{"compound": "KNa4I5", "space_group": "Immm", "system": "(100) surface, 9.2 Å film", "method": "DFT (r2SCAN)", "E_vac − E_VBM [eV]": 5.82}
{"compound": "Si2GeSn", "space_group": "I2_12_12_1", "system": "neutral antisite germanium on the silicon sublattice (Ge_Si) (next to 2 Ge and 2 Si), calculated in a cell of 32 atoms", "method": "DFT (r2SCAN)", "mean outward displacement of first-shell atoms from the defect site [Å]": 0.041, "maximum host-atom displacement [Å]": 0.042}
{"compound": "TiMo3N4", "space_group": "P6_3/mmc", "method": "DFT (PBEsol)", "mean density of states in a window of roughly ±0.4 eV centred on EF [states/eV per atom]": 0.442, "Hill shear modulus [GPa]": 199.0, "polycrystalline Young's modulus (Hill) [GPa]": 503.7, "elastic stiffness coefficient c11 [GPa]": 529.0, "elastic stiffness coefficient c12 [GPa]": 264.8, "elastic stiffness coefficient c13 [GPa]": 211.5}
{"compound": "TiPd2", "space_group": "I4/mmm", "system": "(001) slab, film thickness 12.9 Å", "method": "optB88-vdW", "mean density of states in a window of roughly ±0.2 eV centred on EF [states/eV per atom]": 0.892}
{"compound": "RbTl2InBr4", "space_group": "P2/m", "system": "substitutional mercury on the thallium site (Hg_Tl) (site 1 of 2), sublattice concentration 1/8", "method": "hybrid DFT (HSE06)", "remark": "doubtful: a missing or small moment may come from starting with too little spin, or none", "calculated max. energy gap near EF [eV]": 1.609, "calculated energy gap between occupied and unoccupied states [eV]": 0.000}
{"compound": "PbAlO3", "space_group": "Pm-3m", "method": "MACE-MPA-0 (machine-learned potential)", "Hill shear modulus [GPa]": 64.04, "polycrystalline Young's modulus (Hill) [GPa]": 165.8, "elastic stiffness coefficient c11 [GPa]": 198.2, "elastic stiffness coefficient c12 [GPa]": 102.6, "elastic stiffness coefficient c44 [GPa]": 77.91, "ν (Hill average)": 0.294}
{"compound": "TiHf2NbC4", "space_group": "R3m", "system": "neutral antisite hafnium on the niobium sublattice (Hf_Nb), 32-atom simulation cell, with respect to the elemental phases", "method": "PET-OMat-S (machine-learned potential)", "defect formation enthalpy ΔHf [eV]": -0.76}
{"compound": "BaIn2O4", "space_group": "I4_1/amd", "system": "substitutional fluorine on the oxygen site (F_O), sublattice concentration 1/16", "method": "hybrid DFT (HSE06)", "remark": "doubtful: it includes the strain energy of another functional's geometry", "substitutional energy [eV]": -0.32}
{"compound": "Ga3AlSeTe5", "space_group": "Cm", "method": "DFT (PBEsol)", "remark": "without LO-TO splitting", "ω_max(Γ) [cm^-1]": 347}
{"compound": "Pb6Se5", "space_group": "C2/m", "system": "(010) slab, film thickness 6.3 Å", "method": "DFT (r2SCAN)", "surface energy σ [J/m2]": 0.54}
{"compound": "Y3Pd2Si3", "space_group": "P2_1/m", "system": "substitutional hafnium on the yttrium site (Hf_Y) (15-fold site), sublattice concentration 1/12", "method": "DFT (PBEsol)", "mean density of states in a window of roughly ±0.4 eV centred on EF [states/eV per atom]": 0.524}
{"compound": "Ta2TiC3", "space_group": "P-3m1", "system": "neutral tantalum-site vacancy (V_Ta) (site 2 of 2), 48-atom simulation cell, with respect to the elemental phases", "method": "DFT (r2SCAN)", "defect formation enthalpy ΔHf [eV]": 5.23}
{"compound": "monoclinic Nb6C5", "system": "substitutional hafnium on the niobium site (Hf_Nb) (site 1 of 2), sublattice concentration 1/18", "method": "BEEF-vdW", "mean density of states in a window of roughly ±0.4 eV centred on EF [states/eV per atom]": 0.339}
{"compound": "InAl7As7Sb", "space_group": "Cm", "system": "neutral arsenic-site vacancy (V_As) (site 3 of 7), calculated in a cell of 48 atoms", "method": "hybrid DFT (HSE06)", "calculated max. energy gap near EF [eV]": 0.798, "calculated energy gap between occupied and unoccupied states [eV]": 0.000}
{"compound": "Cu2HfS3", "space_group": "P21/m", "system": "(100) surface, 6.0 Å film", "method": "r2SCAN+D3(BJ)-ATM", "E_vac − E_VBM [eV]": 4.98}
{"compound": "Nb2O3", "space_group": "C2/c", "system": "substitutional tantalum on the niobium site (Ta_Nb), 12.5% Ta substitution", "method": "r2SCAN+SOC", "mean density of states in a window of roughly ±0.4 eV centred on EF [states/eV per atom]": 0.239}
{"compound": "ScInSe2", "space_group": "R-3m", "system": "(11-20) slab, film thickness 5.8 Å", "method": "hybrid DFT (HSE06)", "nearest-neighbor distance averaged over all atoms [Å]": 2.752, "distance between the top and bottom atomic planes of the slab [Å]": 4.413, "shortest interatomic contact [Å]": 2.543}
{"compound": "CaMo2O4", "space_group": "Imma", "system": "substitutional tungsten on the molybdenum site (W_Mo), sublattice concentration 1/8", "method": "DFT (PBEsol)", "remark": "doubtful: the cell isn't fully relaxed", "substitutional energy [eV]": 0.54}
{"compound": "hardystonite (Ca2ZnSi2O7)", "system": "substitutional bismuth on the zinc site (Bi_Zn), sublattice concentration 1/4", "method": "PET-OMat-S+D3(BJ) (machine-learned potential)", "substitutional energy [eV]": 2.80}
{"compound": "ScFe6Ge6", "space_group": "P6/mmm", "system": "(10-11) slab, film thickness 11.3 Å", "method": "MACE-MPA-0 (machine-learned potential)", "remark": "not the ground state", "surface energy σ [J/m2]": 1.44}
{"compound": "LaCuS2", "space_group": "R-3m", "method": "PBEsol0", "median optical transition energy [eV]": 7.333}
{"compound": "Bi2SSeI2", "system": "substitutional tellurium on the iodine site (Te_I) (site 2 of 2) in a sheet, sublattice concentration 1/12", "method": "DFT (r2SCAN)", "total spin moment per cell [μB]": 1, "largest on-site spin moment [μB]": 0.360}
{"compound": "NbMoN", "space_group": "P3m1", "method": "DFT (LDA)", "mean density of states in a window of roughly ±0.4 eV centred on EF [states/eV per atom]": 0.626}
{"compound": "1T-NbS2", "system": "substitutional germanium on the niobium site (Ge_Nb), sublattice concentration 1/9", "method": "BEEF-vdW", "mean density of states in a window of roughly ±0.4 eV centred on EF [states/eV per atom]": 0.483}